## TiAl3N4 (I4/mmm), Pb substituting for Ti, 12.5% Pb
BEEF-vdW results
near-Fermi-level density of states (DOS, window half-width ≈ 0.4 eV): 0.309 states/eV per atom

## hexagonal titanium diboride, Li incorporated on the Ti sublattice (Li(Ti)), site fraction 1/8
HSEsol results
near-Fermi-level density of states (DOS, window half-width ≈ 0.4 eV): 0.142 states/eV per atom

## trigonal V3WAl2C2 (No. 156), neutral vanadium antisite on the Al site (next to 6 Al, 3 V and 3 W), calculated in a cell of 32 atoms
N12 results
near-Fermi-level density of states (DOS, window half-width ≈ 0.4 eV): 0.616 states/eV per atom

## tetragonal Ca2ScAg3 (No. 123), Cd incorporated on the Ag sublattice (Cd(Ag)) (14-fold site), site fraction 1/12
PBEsol results
near-Fermi-level density of states (DOS, window half-width ≈ 0.4 eV): 0.737 states/eV per atom

## Mn2FeSn3 (Cmmm), Al substituting for Sn (site 1 of 2), 1 in 18
r2SCAN+rVV10 results
near-Fermi-level density of states (DOS, window half-width ≈ 0.4 eV): 0.535 states/eV per atom
spin polarization near the Fermi level: -12.75 %
cell spin magnetic moment: 50.84 μB
highest spin moment of any atom: 3.506 μB

## tetragonal ordered Hf0.5Ti0.5Ag5 (No. 139)
r2SCAN+SOC results
near-Fermi-level density of states (DOS, window half-width ≈ 0.4 eV): 0.547 states/eV per atom

## tetragonal YCo2SiP (No. 107), Ni incorporated on the Co sublattice (Ni(Co)), site fraction 1/10
r2SCAN results
near-Fermi-level density of states (DOS, window half-width ≈ 0.4 eV): 0.468 states/eV per atom
spin polarization near the Fermi level: 16.22 %
cell spin magnetic moment: 6.222 μB
highest spin moment of any atom: 0.761 μB

## tetragonal BaMg2AgGa (No. 107), neutral Ag antisite on the Ga site (Ag(Ga)), calculated in a cell of 25 atoms
HSEsol results
near-Fermi-level density of states (DOS, window half-width ≈ 0.4 eV): 0.553 states/eV per atom